Computed values

At the r2SCAN+rVV10 level, the band of the antisymmetric Si-Cl stretch of Cl bonded to Si (2 modes per cell) at the reacting site after the step O-SiMe3* + SiCl4 → O-SiCl3* + SiMe3Cl (earlier: SiMe3(NMe2) binds at O-H and loses NMe2 as HNMe2) on (101) surface of α-cristobalite SiO2 with 4.9 Q³ silanols/nm² (1.6 nm² surface cell) (remark: such values missed their lab check in r2SCAN+rVV10; the product may have lower forms) shows a harmonic vibrational frequency of the band's lowest mode of 606 cm^-1 and a highest harmonic frequency in the band of 614 cm^-1.
According to HSE06 (relaxed in HSE06), one F atom replacing one O atom in amorphous Ga-Zn oxide (Ga:Zn atomic ratio 5:1) (at the oxygen site bound to gallium at 1.81 and 1.92 Å and to zinc at 2.02 Å before defect formation) (remark: a learned potential made the glass; not checked against measurements; one site in one model) has a Fermi level, counted upwards from the conduction band minimum, at which the ion takes two electrons and parts into a neutral O vacancy and a distant ion (charge +1) of 0.08 eV.
According to ωB97M-V/SMD//B3LYP-D4, the third intermediate in the cleavage of the Si-O linkage of the SiF3-OSi(OH)3 SiO2 cluster by F⁻ in aqueous solution (4 further explicit waters, etchant at 1 mol/L, associative path; at this point: adduct) has a Wiberg bond order (WBO) of the silicon–oxygen bond to the leaving group of 0.48, an intrinsic atomic orbital (IAO) charge on the Si center of 1.95 e and a leaving O atom charge (IAO) of -1.00 e.
According to binary-encounter-Bethe (BEB) theory on G0W0 levels//ωB97X-D3(BJ), gaseous NiCl(NH2) (name: amidochloronickel) (remark: not checked against measurements) has a peak total electron-impact ionisation cross-section of 9.41 Å² and an electron energy at the peak of the ionisation cross section of 88 eV.
At the r2SCAN molecular dynamics level, one impact of a neutral 50 eV Ar atom on (100)-oriented Si slab with a 2×1 reconstruction and every dimer atom singly terminated by F (incident along the surface normal, aim point 0.1 Å from the topmost Si, trajectory 0.59 Å from F (1.5 Å above the top) and 0.10 Å from a top Si, T = 0 K) (remark: not checked against measurements; one trajectory, not a mean) shows a kinetic energy E_k of Ar after scattering from the surface of 1.08 eV, an energy ratio E_1/E_0 of the scattered Ar projectile of 2.2 %, a polar exit angle θ_f of scattered Ar, measured from the normal of 29 degrees and a lab-frame scattering angle of reflected Ar w.r.t. its incident direction of 151 degrees.
At the optB86b-vdW level, a PtSSe/GaS van der Waals bilayer in AbbA BaC stacking, upper PtSSe layer with S facing GaS, Se facing vacuum and Pt in between (stacking order: bottom → top, anions: uppercase, in-plane lattices: strained to match) (remark: not checked against measurements; sensitive to the choice of valence shells) shows an interlayer gap Δz between the interfacial atomic planes of 3.043 angstrom.
At the rev-vdW-DF2//r2SCAN+rVV10 level, the etch step *TaF + *F → TaF2(g) (the Ta is an adatom, and takes F from the terrace) on Ta(110) with 0.8×10¹⁴ cm⁻² F adsorbed on the terrace (1.23 nm² supercell) (remark: not checked against measurements; a higher saddle may lie on the way; its electronic state is in doubt) shows an activation energy E_a of 0.56 eV.
At the transition-state theory with Eckart tunneling on ωB97M-V//ωB97X-D3(BJ) level, the exchange reaction Mo(CH2CHCH2)4(g) + AlH3(g) → MoH(CH2CHCH2)3(g) + AlH2(CH2CHCH2)(g) (remark: not checked against measurements; a lower saddle may exist; one step's saddle wasn't found in DFT; the pair may be trapped as a complex) shows a log₁₀ reaction probability per collision (100 °C, high-pressure limit) of -7.3, a log₁₀ reaction probability per collision (200 °C, high-pressure limit) of -6.5, a log₁₀ reaction probability per collision (300 °C, high-pressure limit) of -6.0 and a log₁₀ reaction probability per collision (400 °C, high-pressure limit) of -5.6.
At the DFT (r2SCAN) level, an O atom (bonded to 1 Ga and 3 Zn; to 1 Ga and 2 Zn without the defect; 3.01 Å from the defect) at an O vacancy holding one H (charge -1; as H on metal; the missing O was bonded to 1 Ga and 2 Zn; nearest metals Ga at 1.5 Å, Zn at 1.5 Å, Zn at 1.9 Å, Zn at 3.1 Å and Zn at 3.2 Å) in amorphous Ga-Zn oxide (Ga:Zn = 1:5) (remark: not checked against measurements; a learned potential made the glass; it may ionize in a larger cell; metals trap two of the electrons, and in HSE06 such forms are almost never as stable as charge +1; without the cell's charged background, about 0.2 eV higher per unit of positive charge; with the core hole its sign may differ) shows an initial-state O 1s core-level shift (CLS) from the mean O binding energy in the defect-free film of 0.21 eV and an initial-state O 1s core-level shift (CLS) from the same atom's binding energy in the pristine structure of 0.35 eV.
At the hybrid DFT (HSE06) level, a Ga dangling bond with three N back-bonds plus an added F atom near the interface between Si3N4 and the polar faces of GaN (Si3N4/GaN interface 1, gallium-polar (0001) orientation of the GaN, 0.6 Å into the GaN) (remark: one site in one model; shallow levels aren't counted; a lower structure may be missing) shows a charge state stable throughout the band gap of GaN of 0.00 e.
According to rev-vdW-DF2, the reaction Ru(dmbd)(CO)3* → Ru(CH3C(CH2)C(CH2)CH2)(CO)3* + H* on Ru(10-15) precovered with 5.9 O per nm² (1.69 nm² cell, dmbd: 2,3-dimethylbutadiene) (remark: the barrier may be too high, as the path starts above the reactants' lowest state; the layer rearranges into a higher form than its reference, and a lower one may exist; the search may have missed a lower arrangement of the layer) has a transition-state C–H bond length for the bond being broken of 1.59 angstrom, a TS imaginary mode frequency with a frozen slab (absolute value) of 947 cm^-1, a q_ads(TS), net Bader charge of -1.01 e and a ZPE(TS) − ZPE(reactant state) of -0.17 eV.
At the rev-vdW-DF2 level, an adsorbate layer of CH3O on Ni2Al3(10-11) with Al termination (supercell area of 1.21 nm²) (remark: not checked against measurements; the surface itself rearranges; at best metastable in rev-vdW-DF2; the program warned about an electronic state; may be far too high, as forms that rebuild the surface were set aside) shows an adsorbate formation energy, averaged over all adsorbates at 12.4/nm², with respect to CH4(g), H2O(g) and H2(g) of 0.19 eV.